DFT results

Within DFT (PBEsol), PtRuHfSi<sub>2</sub> (I-4m2) is found to have a ρ<sub>0λ</sub> along c of 9.443 10⁻¹⁶ Ω m².
Within DFT (PBE), MgLi (P4/mmm) is found to have a ρ<sub>0λ</sub> along c of 10.16 10⁻¹⁶ Ω m².
WVHfC<sub>2</sub> (R3m) was studied in DFT (PBEsol), where its ρ<sub>0λ</sub> along c equals 15.48 10⁻¹⁶ Ω m².
Within DFT (PBE), MoW<sub>4</sub> (I4/m) is found to have a ρ<sub>0λ</sub> along c of 8.322 10⁻¹⁶ Ω m².